Computed values

ωB97X-D3(BJ) gives the gas-phase protolysis Pt(MeCp)(CH3)3 + (CH3)2NNH2 → Pt(CH3N(CH3)NH)(MeCp)(CH3)2 + CH4 a distance between the Pt and C atoms of the reacting bond in the first reactant of 2.05 angstrom, a Mayer bond order of the reacting Pt-C bond in the first reactant of 0.95, a Hirshfeld charge of Pt in the first reactant of 0.49 e, a H–N interatomic distance for the bond undergoing reaction in the second reactant of 1.01 angstrom and a Mayer's bond order for the reacting hydrogen-nitrogen bond in the second-listed reactant of 0.99. ωB97X-D3(BJ) gives the transition state of the gas-phase ligand exchange PtH(CH3)2Cp + BH3 → PtH2(CH3)Cp + BH2CH3 (on the singlet surface) a distance between the Pt and C atoms of the bond being broken of 2.07 angstrom, a bond order (Mayer) of the Pt–C bond undergoing cleavage of 0.78, a distance between the B and H atoms of the bond being broken of 1.22 angstrom, a bond order (Mayer) of the B–H bond undergoing cleavage of 0.84, a d(Pt–H) of the forming bond of 2.10 angstrom and a Mayer bond order of the developing platinum–hydrogen bond of 0.10. ωB97X-D3(BJ) gives the gas-phase TS for protolytic formation of Pt(CH3O)(CH3)(CO)2 from Pt(CH3)2(CO)2 and CH3OH with release of CH4 (on the singlet surface) a distance between the Pt and C atoms of the bond being broken of 2.43 angstrom, a bond order (Mayer) of the Pt–C bond undergoing cleavage of 0.40, a distance between the H and O atoms of the bond being broken of 1.27 angstrom, a bond order (Mayer) of the H–O bond undergoing cleavage of 0.38, a d(Pt–O) of the forming bond of 2.28 angstrom and a Mayer bond order of the developing platinum–oxygen bond of 0.26. ωB97X-D3(BJ) gives an intermediate of the gas-phase protolysis Pt(CH3)2(cod) + PH3 → Pt(CH3)(PH2)(cod) + CH4 (singlet, whose only reacting bonds are the old Pt-C and the new Pt-P; cod: 1,5-cyclooctadiene) a Pt–C separation for the bond that undergoes scission in the reaction of 2.15 angstrom, a Mayer bond order of the reaction's scissile Pt–C bond of 0.81, a H–P separation for the bond that undergoes scission in the reaction of 2.66 angstrom, a Mayer bond order of the reaction's scissile H–P bond of 0.05, a distance between the Pt and P atoms that become bonded in the reaction of 2.43 angstrom and a platinum-phosphorus bond order from Mayer analysis for the bond that the reaction forms of 0.82. ωB97X-D3(BJ) gives the prereaction complex for gas-phase formation of Pt(CH3O)2(CO)2 and CH4 from Pt(CH3O)(CH3)(CO)2 and CH3OH by protonolysis (multiplicity = 1) a Pt–C separation for the bond that undergoes scission in the reaction of 2.06 angstrom, a Mayer bond order of the reaction's scissile Pt–C bond of 0.91, a H–O separation for the bond that undergoes scission in the reaction of 0.98 angstrom, a Mayer bond order of the reaction's scissile H–O bond of 0.93, a distance between the Pt and O atoms that become bonded in the reaction of 3.47 angstrom and a platinum-oxygen bond order from Mayer analysis for the bond that the reaction forms of 0.02. ωB97X-D3(BJ) predicts that the gas-phase protolysis Pt(MeCp)(CH3)3 + CH3SH → Pt(CH3S)(MeCp)(CH3)2 + CH4 has a distance between the Pt and C atoms of the reacting bond in the first reactant of 2.05 angstrom, a Mayer bond order of the reacting Pt-C bond in the first reactant of 0.95, a Hirshfeld charge of Pt in the first reactant of 0.49 e, a H–S interatomic distance for the bond undergoing reaction in the second reactant of 1.34 angstrom and a Mayer's bond order for the reacting hydrogen-sulfur bond in the second-listed reactant of 0.98. ωB97X-D3(BJ) predicts that the transition state of the gas-phase ligand exchange Pt(CH3)2(cod) + SiH2Cl2 → PtH(CH3)(cod) + SiHCl2CH3 (singlet path, step 1 of 2; cod: 1,5-cyclooctadiene) has a Pt–C separation for the bond that undergoes scission in the reaction of 2.14 angstrom, a Mayer bond order of the reaction's scissile Pt–C bond of 0.88, a Si–H separation for the bond that undergoes scission in the reaction of 1.56 angstrom, a Mayer bond order of the reaction's scissile Si–H bond of 0.74, a distance between the Pt and H atoms that become bonded in the reaction of 1.82 angstrom and a platinum-hydrogen bond order from Mayer analysis for the bond that the reaction forms of 0.21.